Relaxed structures from a DFT study of Si on C's site near the interface of SiO2 on 4H-SiC(1-100)

They can include metastable forms and reference structures, such as a clean host or a free molecule. Learned potentials proposed many of the starting structures, and made any amorphous part.

A periodic cell (C79H4O69Si113), relaxed in r2SCAN:
265
Lattice="12.3112 0 0 0 10.0772 0 -0.1149 0.7693 25.09" pbc="T T T"
Si 7.595 5.088 0.161
Si 4.513 5.263 0.176
C 7.699 6.96 0.182
C 4.586 7.175 0.157
H 3.025 10.019 0.202
Si 10.756 5.048 0.335
Si 1.472 5.269 0.315
C 1.482 7.161 0.255
C 10.777 6.912 0.356
Si 9.198 9.689 0.67
Si 3.014 2.763 1.125
C 6.049 4.548 1.052
C 9.141 4.524 1.148
Si 3.044 7.742 1.142
Si 6.142 7.732 1.075
Si 12.292 2.628 1.175
Si 6.068 2.68 1.156
Si 9.167 2.676 1.213
C -0.002 4.498 1.182
C 3.024 4.657 1.188
Si 9.204 7.531 1.156
Si 12.272 7.713 1.206
C 3.032 9.604 1.22
C 6.077 9.618 1.227
C 12.292 9.596 1.257
C 1.524 2.058 2.036
C 4.529 2.078 2.015
Si 1.517 0.167 2.072
Si 4.548 0.18 2.059
Si 7.568 0.219 2.118
Si 10.801 0.202 2.148
C 7.596 2.11 2.078
C 10.747 2.096 2.083
Si 6.099 5.196 2.882
Si 9.169 5.184 2.931
C 3.042 7.119 2.93
C 6.132 7.092 2.868
Si 3.034 5.231 2.954
Si 12.272 5.175 2.957
C 9.196 7.083 2.961
C 12.275 7.074 2.961
Si 1.502 2.688 3.823
Si 4.556 2.693 3.808
Si 7.635 2.703 3.838
Si 10.732 2.698 3.843
C 1.502 4.576 3.849
C 4.573 4.582 3.812
C 7.63 4.584 3.816
C 10.718 4.579 3.831
Si 1.503 7.728 3.839
Si 4.588 7.735 3.799
Si 7.653 7.725 3.81
Si 10.735 7.719 3.841
C 1.496 9.616 3.85
C 4.574 9.623 3.835
C 7.659 9.613 3.861
C 10.73 9.605 3.888
Si 3.035 0.167 4.728
Si 6.109 0.174 4.725
Si 9.192 0.174 4.741
Si 12.275 0.17 4.746
C 3.031 2.064 4.711
C 6.098 2.067 4.699
C 9.187 2.07 4.72
C 12.27 2.067 4.718
Si 1.493 5.211 5.624
Si 4.575 5.213 5.591
Si 7.645 5.22 5.595
Si 10.724 5.217 5.606
C 1.499 7.105 5.621
C 4.584 7.109 5.585
C 7.655 7.111 5.593
C 10.732 7.106 5.618
Si 3.028 2.693 6.481
Si 6.11 2.693 6.467
Si 9.194 2.696 6.496
Si 12.262 2.696 6.492
C 3.039 4.583 6.503
C 6.107 4.581 6.472
C 9.19 4.586 6.489
C 12.255 4.585 6.506
Si 3.045 7.729 6.495
Si 6.12 7.734 6.481
Si 9.193 7.736 6.497
Si 12.267 7.731 6.513
C 3.033 9.617 6.501
C 6.116 9.621 6.494
C 9.198 9.624 6.512
C 12.271 9.618 6.516
C 4.574 2.067 7.336
C 1.482 2.069 7.368
C 7.65 2.07 7.36
C 10.736 2.079 7.402
Si 4.575 10.249 7.369
Si 1.494 10.251 7.391
Si 7.657 10.254 7.379
Si 10.736 10.256 7.404
Si 6.108 5.215 8.24
Si 3.04 5.213 8.289
Si 9.194 5.22 8.269
Si 12.248 5.216 8.29
C 3.048 7.106 8.281
C 6.13 7.107 8.252
C 9.196 7.113 8.275
C 12.26 7.109 8.297
Si 1.472 2.69 9.137
Si 4.579 2.696 9.088
Si 7.65 2.7 9.127
C 7.642 4.587 9.102
C 4.582 9.607 9.135
Si 10.737 2.706 9.192
C 1.476 4.579 9.158
C 4.594 4.585 9.174
C 10.714 4.597 9.217
Si 1.5 7.734 9.163
Si 4.609 7.723 9.152
Si 7.66 7.74 9.159
Si 10.716 7.741 9.191
C 1.489 9.621 9.168
C 7.664 9.625 9.15
C 10.742 9.629 9.181
C 3.038 2.039 9.922
C 6.096 2.062 9.964
C 9.182 2.072 10.027
Si 3.046 10.219 10.021
Si 6.114 10.256 10.002
Si 9.2 10.266 10.047
C -0.03 2.091 10.117
Si -0.037 10.264 10.089
Si 7.635 5.228 10.848
Si 1.471 5.228 10.924
C 1.506 7.119 10.94
C 4.652 7.107 10.94
C 7.666 7.126 10.945
Si 4.634 5.214 10.986
Si 10.706 5.252 11.025
C 10.698 7.144 11.002
Si 3.023 2.694 11.618
Si 6.054 2.671 11.714
Si 9.198 2.68 11.799
C 3.021 4.582 11.75
C 9.11 4.556 11.778
Si 3.097 7.691 11.784
Si -0.042 7.759 11.815
Si 6.161 7.798 11.843
C 3.059 9.562 11.807
C 6.123 9.671 11.769
C 9.202 9.687 11.831
Si -0.029 2.748 11.938
C 6.193 4.543 11.855
C 12.253 4.643 11.935
Si 9.16 7.81 11.881
C -0.033 9.621 11.88
C 4.504 2.084 12.593
C 7.591 2.115 12.631
C 1.6 2.045 12.656
C 10.72 2.075 12.725
Si 1.549 10.219 12.692
Si 4.578 10.271 12.662
Si 7.635 10.33 12.67
Si 10.742 10.277 12.776
O 8.683 4.942 13.149
O 3.27 6.92 13.238
O 12.236 7.103 13.318
Si 7.138 4.444 13.514
Si 2.978 5.328 13.456
O 6.371 7.509 13.477
O 8.958 7.561 13.515
Si 0.072 5.504 13.618
H 10.647 2.46 13.752
O 7.293 2.833 13.887
O 2.116 2.511 13.96
Si 3.76 2.77 14.127
H 4.613 9.82 14.068
O 1.552 5.237 14.201
O 1.682 9.726 14.228
O 7.603 9.736 14.189
O 3.997 4.397 14.324
Si 7.649 8.108 14.343
O 10.778 9.751 14.324
O 6.605 5.135 14.834
O 11.37 5.091 14.802
O 4.215 2.085 15.493
O 2.776 7.759 15.723
Si 1.73 9.005 15.669
O 7.667 7.865 15.942
Si 11.187 9.425 15.857
O 0.212 8.498 15.967
Si 11.335 4.748 16.383
Si 6.091 5.191 16.359
O 5.051 6.433 16.436
O 10.99 3.176 16.539
O 11.625 0.71 16.58
O 9.955 8.796 16.664
Si 3.968 7.553 16.813
O 2.251 10.106 16.756
Si 4.208 2.869 16.911
O 5.51 3.803 16.963
O 2.988 3.926 17.044
O 0.466 5.007 17.121
O 10.136 5.565 17.075
O 4.604 9.054 17.079
O 7.423 5.361 17.197
Si 8.498 8.418 17.258
Si 11.761 2.05 17.405
O 0.979 2.502 17.655
Si 3.569 10.177 17.714
Si 1.568 4.006 17.793
O 4.143 1.606 17.933
Si 8.786 5.606 17.97
O 7.751 9.687 17.991
O 3.218 7.13 18.194
O 8.66 7.202 18.352
O 11.146 1.924 18.878
O 8.839 4.403 19.059
O 3.18 9.618 19.189
O 1.874 4.405 19.329
Si 3.331 8.034 19.536
Si 8.017 10.225 19.531
O 9.577 9.767 19.655
O 7.943 1.812 19.794
O 4.835 7.784 20.07
Si 8.598 3.303 20.25
O 11.704 8.205 20.416
Si 11.352 2.171 20.459
O 2.099 7.63 20.478
O 6.996 9.348 20.509
Si 1.259 4.356 20.823
Si 10.653 9.404 20.8
O 0.318 3.044 20.908
O 10.056 3.021 20.881
O 0.407 5.736 21.027
O 11.456 0.701 21.148
Si 0.627 7.346 21.082
Si 6.084 8.074 21.051
O 6.923 6.693 21.238
O 7.807 4.203 21.379
O 2.463 4.162 21.924
O 9.655 9.014 22.005
Si 7.794 5.649 22.138
O 9.232 6.429 22.333
O 5.37 8.286 22.483
O 0.672 7.838 22.605
Si 9.348 7.879 23.08
O 2.894 9.114 23.207
Si 8.977 1.926 23.462
Si 2.738 4.494 23.485
Si 4.456 8.93 23.625
O 7.307 5.394 23.679
Si 1.362 8.797 23.682
O 0.553 10.239 23.683
O 5.108 10.445 23.716
O 4.085 5.405 23.755
O 1.443 5.391 23.906
O 7.946 8.182 23.895
H 10.679 5.361 24.025
O 10.637 8.072 24.047
O 7.817 0.843 24.318
O 10.225 0.824 24.359
O 2.848 3.243 24.562
Si 11.896 0.989 24.685
Si 6.185 1.076 24.68
O 9.046 3.021 24.73
O 12.153 2.609 24.78
O 5.966 2.689 24.766

A periodic cell (C79H4O69Si113), relaxed in r2SCAN:
265
Lattice="12.3112 0 0 0 10.0772 0 -0.1149 0.7693 25.09" pbc="T T T"
C 4.607 7.204 0.14
Si 7.603 5.109 0.152
Si 4.528 5.292 0.161
C 7.716 6.982 0.169
C 1.504 7.195 0.224
H 3.041 10.034 0.16
Si 10.784 5.07 0.309
Si 1.493 5.308 0.305
C 10.794 6.937 0.332
Si 6.167 7.775 1.041
Si 9.203 9.611 0.975
Si 6.074 2.716 1.142
Si 3.035 2.796 1.125
C 9.162 4.547 1.133
C 6.062 4.583 1.05
Si 3.064 7.772 1.12
C 6.13 9.675 1.097
C 12.29 9.657 1.138
Si 0.026 2.678 1.17
Si 9.192 2.702 1.198
C 0.02 4.543 1.178
C 3.043 4.689 1.18
Si 9.22 7.458 1.192
Si 12.287 7.762 1.159
C 3.051 9.635 1.184
Si 1.527 0.2 2.02
Si 4.582 0.211 1.994
C 1.55 2.092 2.042
C 4.548 2.108 2.011
Si 7.522 0.262 2.146
C 7.612 2.141 2.062
C 10.779 2.136 2.068
Si 10.882 0.258 2.156
C 6.15 7.131 2.848
Si 6.114 5.229 2.871
Si 9.188 5.183 2.943
Si 12.291 5.214 2.946
Si 3.052 5.262 2.945
C 3.059 7.149 2.912
C 12.292 7.117 2.93
C 9.212 7.063 2.992
Si 1.523 2.715 3.822
Si 4.574 2.718 3.803
Si 7.647 2.725 3.832
Si 10.758 2.723 3.839
C 1.518 4.607 3.842
C 4.59 4.611 3.805
C 7.639 4.601 3.812
C 10.745 4.598 3.829
Si 7.663 7.745 3.81
Si 10.758 7.741 3.835
Si 1.519 7.758 3.818
Si 4.606 7.764 3.779
C 1.507 9.645 3.813
C 4.601 9.652 3.792
C 7.646 9.635 3.876
C 10.769 9.632 3.885
Si -0.01 0.191 4.747
Si 3.054 0.194 4.694
Si 6.113 0.194 4.731
Si 9.208 0.196 4.726
C -0.019 2.088 4.717
C 3.05 2.09 4.708
C 6.113 2.087 4.697
C 9.205 2.094 4.708
Si 1.51 5.237 5.617
Si 4.591 5.238 5.584
Si 7.659 5.24 5.592
Si 10.743 5.238 5.604
C 1.514 7.132 5.605
C 4.6 7.135 5.571
C 7.667 7.131 5.593
C 10.753 7.129 5.612
Si 3.046 2.715 6.479
Si 6.125 2.714 6.465
Si 9.211 2.715 6.49
Si 12.28 2.717 6.49
C 3.055 4.606 6.498
C 6.121 4.602 6.47
C 9.206 4.605 6.485
C 12.273 4.607 6.504
Si -0.025 7.752 6.508
Si 3.06 7.752 6.482
Si 6.132 7.755 6.479
Si 9.21 7.756 6.49
C -0.018 9.639 6.516
C 3.05 9.641 6.479
C 6.123 9.641 6.498
C 9.214 9.644 6.502
C 4.59 2.087 7.336
C 1.5 2.089 7.367
C 7.666 2.09 7.357
C 10.751 2.098 7.399
Si 1.514 10.271 7.387
Si 4.586 10.269 7.367
Si 7.672 10.272 7.375
Si 10.753 10.275 7.4
Si 6.122 5.233 8.24
C 6.143 7.125 8.249
Si 3.055 5.231 8.286
Si 9.209 5.237 8.267
Si 12.264 5.234 8.289
C -0.035 7.127 8.294
C 3.062 7.126 8.272
C 9.212 7.131 8.269
Si 1.489 2.706 9.137
Si 4.594 2.713 9.089
Si 7.664 2.715 9.128
C 7.656 4.603 9.104
Si 4.621 7.74 9.148
C 4.594 9.624 9.133
C 7.681 9.642 9.15
Si 10.751 2.721 9.191
C 1.492 4.596 9.157
C 4.608 4.601 9.175
C 10.728 4.613 9.216
Si 1.516 7.751 9.161
Si 7.676 7.756 9.155
Si 10.732 7.757 9.188
C 1.505 9.638 9.167
C 10.756 9.646 9.181
C 3.053 2.055 9.924
C 6.111 2.077 9.968
C 9.196 2.087 10.029
Si 3.061 10.234 10.023
Si 6.129 10.271 10.003
C -0.015 2.106 10.115
Si -0.023 10.278 10.091
Si 9.216 10.281 10.053
Si 1.485 5.242 10.926
Si 7.647 5.241 10.852
C 1.52 7.133 10.94
C 4.663 7.119 10.935
C 7.681 7.14 10.94
Si 4.647 5.226 10.989
Si 10.718 5.265 11.025
C 10.712 7.158 10.998
Si 3.036 2.705 11.622
Si 6.067 2.681 11.723
Si 9.209 2.692 11.803
C 3.034 4.593 11.755
C 9.121 4.568 11.784
Si 3.111 7.703 11.785
Si -0.03 7.77 11.817
Si 6.173 7.806 11.835
C 3.074 9.574 11.807
C 6.138 9.68 11.771
C 9.22 9.699 11.845
Si -0.017 2.761 11.934
C 6.207 4.555 11.866
C -0.045 4.656 11.934
Si 9.176 7.822 11.88
C -0.02 9.633 11.889
C 4.515 2.094 12.603
C 7.603 2.12 12.641
C 1.609 2.054 12.656
C 10.734 2.093 12.724
Si 1.566 10.227 12.697
Si 4.592 10.28 12.664
Si 7.648 10.331 12.684
Si 10.76 10.297 12.799
O 8.696 4.948 13.157
O 3.284 6.93 13.24
O 12.238 7.111 13.32
Si 7.152 4.452 13.532
Si 2.989 5.339 13.462
O 6.38 7.491 13.463
O 8.974 7.563 13.512
Si 0.08 5.512 13.62
H 10.665 2.483 13.75
O 7.307 2.839 13.895
O 2.118 2.527 13.958
Si 3.762 2.776 14.137
H 4.63 9.822 14.069
O 1.56 5.253 14.204
O 1.714 9.722 14.23
O 7.608 9.715 14.198
O 4.001 4.404 14.339
Si 7.652 8.084 14.339
O 10.817 9.83 14.371
O 11.376 5.089 14.8
O 6.644 5.123 14.876
O 4.188 2.071 15.501
O 2.785 7.74 15.741
Si 1.751 8.997 15.67
O 7.641 7.792 15.93
Si 11.177 9.403 15.898
O 0.227 8.514 15.965
O 11.012 3.087 16.442
Si 11.324 4.675 16.362
Si 6.096 5.156 16.394
O 5.062 6.405 16.465
O 9.945 8.657 16.598
O 11.496 0.603 16.818
Si 3.973 7.522 16.837
O 2.268 10.093 16.761
Si 4.184 2.832 16.932
O 5.474 3.777 16.967
O 2.943 3.855 17.105
O 0.435 4.924 17.137
O 10.108 5.444 17.078
O 4.611 9.02 17.11
Si 8.496 8.334 17.237
O 7.402 5.262 17.293
Si 11.683 2.03 17.469
O 0.923 2.415 17.714
Si 3.572 10.143 17.736
Si 1.516 3.921 17.841
O 7.757 9.622 17.945
O 4.158 1.566 17.95
Si 8.792 5.522 18.017
O 3.225 7.094 18.216
O 8.672 7.132 18.35
O 11.011 2.163 18.927
O 8.905 4.344 19.148
O 3.164 9.582 19.204
O 1.781 4.327 19.381
Si 7.996 10.186 19.481
Si 3.305 8 19.562
O 9.569 9.77 19.606
O 7.872 1.77 19.758
O 4.788 7.751 20.148
Si 8.551 3.224 20.3
O 11.65 8.116 20.359
Si 11.269 2.139 20.529
O 2.052 7.587 20.469
O 6.991 9.296 20.451
Si 10.65 9.355 20.731
Si 1.186 4.323 20.883
O 0.179 3.064 21.029
O 11.547 10.685 20.989
O 9.878 2.738 21.108
O 0.367 5.717 21.087
Si 0.583 7.325 21.083
Si 6.091 8.049 21.054
O 6.918 6.656 21.221
O 7.781 4.164 21.414
O 2.426 4.129 21.944
O 9.645 9.004 21.949
Si 7.786 5.629 22.145
O 9.212 6.435 22.363
O 5.487 8.329 22.52
O 0.602 7.904 22.579
Si 9.337 7.91 23.068
O 2.936 8.969 23.092
Si 2.742 4.508 23.487
O 7.588 1.144 23.576
O 10.577 1.133 23.628
Si 1.407 8.807 23.631
Si 4.474 8.941 23.597
O 0.777 10.326 23.649
O 4.091 5.423 23.743
O 7.288 5.403 23.683
O 4.966 10.51 23.688
O 1.46 5.428 23.899
O 7.955 8.248 23.903
H 10.713 5.372 24.004
O 10.614 8.153 24.045
Si 9.078 1.475 24.212
Si 11.998 1.108 24.496
Si 6.174 1.178 24.47
O 2.864 3.267 24.569
O 5.927 2.77 24.744
O 9.08 3.037 24.695
O -0.041 2.709 24.771

A periodic cell (C79H4O69Si113, charge +1, net moment 1 μB), relaxed in r2SCAN:
265
Lattice="12.3112 0 0 0 10.0772 0 -0.1149 0.7693 25.09" pbc="T T T"
Si 7.602 5.085 0.15
Si 4.521 5.258 0.176
C 7.705 6.961 0.17
C 4.598 7.173 0.162
H 3.035 10.018 0.197
Si 10.767 5.045 0.325
Si 1.484 5.268 0.314
C 10.789 6.911 0.344
C 1.491 7.163 0.258
Si 9.193 9.658 0.523
Si 3.025 2.762 1.119
C 6.062 4.545 1.05
C 9.149 4.534 1.144
Si 9.213 7.508 1.146
Si 3.054 7.738 1.145
Si 6.152 7.716 1.083
Si -0.005 2.634 1.169
Si 6.078 2.681 1.153
Si 9.179 2.697 1.212
C 0.003 4.5 1.181
C 3.034 4.655 1.19
Si 12.278 7.703 1.206
C 3.04 9.604 1.216
C 6.133 9.608 1.244
C 12.248 9.594 1.257
C 1.529 2.056 2.033
C 4.543 2.075 2.011
Si 1.516 0.169 2.08
Si 4.562 0.18 2.073
C 7.62 2.108 2.078
C 10.747 2.1 2.08
Si 7.591 0.246 2.169
Si 10.793 0.24 2.178
Si 6.107 5.193 2.887
Si 9.178 5.187 2.933
C 3.051 7.119 2.931
C 6.142 7.089 2.872
Si 3.043 5.231 2.956
Si 12.282 5.175 2.96
C 9.203 7.09 2.953
C 12.281 7.074 2.959
Si 1.511 2.691 3.826
Si 4.564 2.695 3.811
C 1.509 4.577 3.848
C 4.582 4.582 3.812
C 7.641 4.586 3.815
C 10.725 4.583 3.829
Si 1.511 7.725 3.844
Si 4.595 7.731 3.806
Si 7.66 7.718 3.817
Si 10.743 7.714 3.844
C 1.499 9.615 3.847
C 4.585 9.621 3.836
Si 7.649 2.71 3.853
Si 10.736 2.707 3.856
C 7.677 9.611 3.868
C 10.721 9.608 3.878
Si 3.041 0.168 4.732
Si 6.112 0.177 4.736
C 3.039 2.064 4.708
C 6.109 2.068 4.698
C 9.196 2.073 4.726
C 12.276 2.069 4.715
Si 9.199 0.18 4.767
Si 12.283 0.175 4.75
Si 1.501 5.212 5.629
Si 4.583 5.213 5.596
Si 7.654 5.22 5.603
Si 10.732 5.219 5.613
C 1.506 7.106 5.619
C 4.592 7.109 5.585
C 7.664 7.112 5.593
C 10.738 7.109 5.615
Si 3.036 2.695 6.485
Si 6.118 2.696 6.475
Si 9.203 2.701 6.51
Si 12.27 2.699 6.499
C 3.047 4.584 6.502
C 6.115 4.582 6.473
C 9.198 4.589 6.491
C 12.262 4.587 6.505
Si 3.053 7.729 6.5
Si 6.128 7.734 6.487
Si 9.201 7.736 6.505
Si 12.274 7.731 6.516
C 3.04 9.618 6.499
C 6.126 9.621 6.494
C 9.206 9.624 6.52
C 12.274 9.619 6.511
C 4.582 2.068 7.335
C 1.49 2.07 7.366
C 7.657 2.072 7.362
C 10.744 2.08 7.405
Si 1.501 10.253 7.394
Si 4.582 10.251 7.374
Si 7.664 10.256 7.391
Si 10.744 10.259 7.414
Si 6.116 5.216 8.247
Si 3.048 5.214 8.294
Si 9.202 5.222 8.277
Si 12.256 5.218 8.295
C 3.056 7.108 8.28
C 6.139 7.108 8.252
C 9.204 7.115 8.277
C 12.267 7.111 8.296
Si 1.48 2.691 9.142
Si 4.586 2.698 9.093
Si 7.657 2.702 9.136
C 7.65 4.588 9.104
C 4.59 9.608 9.134
Si 10.746 2.708 9.201
C 1.484 4.581 9.157
C 4.602 4.586 9.174
C 10.722 4.599 9.219
Si 1.508 7.735 9.166
Si 4.616 7.724 9.156
Si 7.668 7.742 9.165
Si 10.724 7.742 9.197
C 1.495 9.622 9.166
C 7.671 9.626 9.154
C 10.75 9.631 9.184
C 3.046 2.041 9.922
C 6.103 2.064 9.966
C 9.19 2.074 10.03
Si 3.053 10.221 10.024
Si 6.121 10.258 10.008
C -0.022 2.092 10.118
Si -0.029 10.266 10.094
Si 9.208 10.268 10.055
Si 1.479 5.23 10.928
Si 7.642 5.23 10.854
C 1.514 7.12 10.939
C 4.66 7.109 10.939
C 7.674 7.127 10.947
Si 4.642 5.215 10.992
Si 10.714 5.254 11.031
C 10.706 7.146 11.002
Si 3.031 2.696 11.622
Si 6.061 2.672 11.721
Si 9.205 2.682 11.806
C 3.029 4.583 11.751
C 9.118 4.558 11.781
Si 3.104 7.693 11.787
Si -0.034 7.761 11.818
Si 6.168 7.799 11.846
C 3.066 9.564 11.806
C 6.13 9.672 11.772
C 9.209 9.688 11.835
Si -0.021 2.75 11.942
C 6.201 4.544 11.859
C -0.049 4.645 11.934
Si 9.168 7.812 11.885
C -0.025 9.623 11.881
C 4.511 2.084 12.595
C 7.598 2.116 12.636
C 1.607 2.047 12.658
C 10.729 2.078 12.727
Si 1.557 10.221 12.695
Si 4.585 10.272 12.665
Si 7.642 10.33 12.677
Si 10.75 10.279 12.781
O 8.691 4.943 13.151
O 3.279 6.921 13.238
O 12.244 7.104 13.319
Si 7.147 4.445 13.523
Si 2.987 5.33 13.46
O 6.378 7.505 13.476
O 8.965 7.56 13.516
Si 0.081 5.506 13.62
H 10.656 2.462 13.755
O 7.3 2.834 13.89
O 2.123 2.514 13.959
Si 3.767 2.77 14.131
H 4.617 9.817 14.07
O 1.56 5.238 14.202
O 1.691 9.724 14.228
O 7.608 9.732 14.193
O 4.007 4.398 14.324
Si 7.654 8.104 14.346
O 10.788 9.757 14.328
O 6.622 5.136 14.845
O 11.374 5.086 14.796
O 4.219 2.082 15.495
O 2.78 7.755 15.722
Si 1.736 9.002 15.669
O 7.669 7.855 15.943
Si 11.194 9.422 15.861
O 0.218 8.495 15.965
Si 11.336 4.743 16.376
Si 6.094 5.187 16.367
O 5.051 6.428 16.439
O 10.995 3.168 16.529
O 11.624 0.698 16.603
O 9.959 8.787 16.659
Si 3.97 7.549 16.814
O 2.256 10.104 16.756
Si 4.212 2.865 16.913
O 5.515 3.798 16.965
O 2.991 3.923 17.045
O 0.465 5.003 17.117
O 10.133 5.558 17.062
O 4.607 9.049 17.085
O 7.415 5.361 17.222
Si 8.505 8.411 17.253
Si 11.763 2.049 17.405
O 0.981 2.498 17.658
Si 3.572 10.176 17.713
Si 1.57 4.003 17.788
O 4.148 1.603 17.936
Si 8.792 5.607 17.967
O 7.756 9.682 17.987
O 3.218 7.126 18.196
O 8.673 7.201 18.355
O 11.143 1.945 18.883
O 8.862 4.406 19.064
O 3.18 9.618 19.19
O 1.87 4.404 19.328
Si 3.333 8.035 19.532
Si 8.022 10.224 19.52
O 9.585 9.772 19.654
O 7.948 1.811 19.794
O 4.837 7.785 20.072
Si 8.605 3.3 20.237
O 11.71 8.208 20.423
Si 11.357 2.176 20.46
O 2.109 7.632 20.488
O 7.007 9.348 20.51
Si 1.261 4.359 20.819
Si 10.661 9.409 20.793
O 10.049 3.004 20.905
O 0.315 3.051 20.925
O 0.412 5.738 21.037
Si 6.092 8.074 21.038
Si 0.636 7.348 21.08
O 11.459 0.706 21.156
O 6.931 6.692 21.232
O 7.815 4.194 21.38
O 2.47 4.163 21.921
O 9.66 9.025 22.006
Si 7.799 5.645 22.124
O 9.237 6.426 22.335
O 5.391 8.281 22.485
O 0.679 7.842 22.609
Si 9.354 7.879 23.065
O 2.914 9.114 23.215
Si 8.984 1.998 23.433
Si 2.746 4.494 23.476
Si 4.474 8.917 23.622
O 7.316 5.39 23.673
Si 1.38 8.793 23.678
O 0.582 10.244 23.694
O 5.138 10.432 23.731
O 4.093 5.405 23.756
O 1.453 5.391 23.909
O 7.954 8.195 23.894
H 10.687 5.357 24.016
O 10.639 8.079 24.044
O 10.247 0.83 24.349
O 7.857 0.838 24.371
O 2.859 3.243 24.559
Si 11.92 0.995 24.677
Si 6.195 1.068 24.698
O 9.067 3.039 24.726
O 12.159 2.612 24.776
O 6.001 2.68 24.765
